Calculated properties

Q: What does optB86b-vdW give for a bilayer of H-WSTe (S-W-Te from the bottom) on H-WSTe (Te-W-S from the bottom) in AbA CbC stacking (sites lettered from the bottom, anions in capitals) (remark: not checked against measurements; sensitive to the choice of valence shells)?
A: The relative energy with respect to AbA BaB stacking is -2.47 meV per unit cell and the vdW gap d_vdW (atomic plane to atomic plane) is 2.953 Å.